Q: What does TM give for Y6PSb5 (C2/m)?
A: The electronic DOS in a window of about ±0.4 eV centered on the Fermi energy is 0.165 states/eV per atom.

Task: estimate the DFT-PBEsol result for Pt-site Sb (site 1 of 2) in Pt3Al (I4/mcm) (1-in-24 replacement).
Answer: electronic DOS in a window of about ±0.4 eV centered on the Fermi energy 0.401 states/eV per atom

Task: estimate the OFR2 result for ordered Ta0.6Nb0.4N (P-6m2).
Answer: electronic DOS in a window of about ±0.4 eV centered on the Fermi energy 0.099 states/eV per atom

Q: What does DFT-HSE06 give for a neutral Ti antisite on the Sc site (next to 4 Ti and 8 Zr) in ordered ScHf0.5Zr2Ti0.5 (P4/mmm) (32-atom supercell)?
A: The electronic DOS in a window of about ±0.4 eV centered on the Fermi energy is 1.111 states/eV per atom.

Task: estimate the DFT-HSE06 result for Ge-site Ga (next to 5 Ni and 4 Pt) in PtNi3Ge2 (P4mm) (1-in-8 replacement).
Answer: electronic DOS in a window of about ±0.4 eV centered on the Fermi energy 0.141 states/eV per atom

Task: estimate the r²SCAN+SOC result for Cu substituting for Ag in Ca3Pd2Ag (P4/mmm) (1 in 4).
Answer: electronic DOS in a window of about ±0.4 eV centered on the Fermi energy 0.379 states/eV per atom

Task: estimate the MGGAC result for NbW3S4Te4 (Pm).
Answer: electronic DOS in a window of about ±0.4 eV centered on the Fermi energy 0.342 states/eV per atom

Q: What does WC give for Au-site As in A15 V3Au (1-in-8 replacement)?
A: The electronic DOS in a window of about ±0.4 eV centered on the Fermi energy is 1.307 states/eV per atom.